According to r2SCAN, tetragonal ScFe<sub>8</sub>Ga<sub>4</sub> [#139] has a maximum on-site magnetic moment of 2.90 Bohr magnetons, a μ<sub>0M</sub> of 1.27 T, an abs((N_↑ − N_↓)/(N_↑ + N_↓)) at E<sub>F</sub> of 8 % and an energy advantage of parallel spin alignment over the best alternative arrangement of 112 meV per magnetic atom.
At the r2SCAN level, orthorhombic Li<sub>3</sub>MoO<sub>4</sub> [#59] shows a maximum on-site magnetic moment of 0.45 Bohr magnetons, a μ<sub>0M</sub> of 0.00 T, an abs((N_↑ − N_↓)/(N_↑ + N_↓)) at E<sub>F</sub> of 0.00 % and an energy advantage of parallel spin alignment over the best alternative arrangement of -23 meV per magnetic atom.